Task: estimate the PW91 result for the (11-20) surface of Al2NP in P3m1 (6.9 Å film).
Answer: electron affinity χ 3.64 eV

Task: estimate the HSE06@PBE result for a sheet of beta-GaSe in P63/mmc (3 layers).
Answer: electron affinity χ 3.68 eV
Experimentally, GaSe (phase not stated) has an electron affinity of 3.35 eV.

Q: What does LDA give for the (11-20) surface of rhombohedral Al4C3 in R-3m (t_film = 8.4 Å)?
A: The electron affinity χ is 3.97 eV.

Task: estimate the r2SCAN+D3(BJ) result for an ultrathin sheet of hexagonal InS in P6_3/mmc (3L).
Answer: electron affinity χ 4.56 eV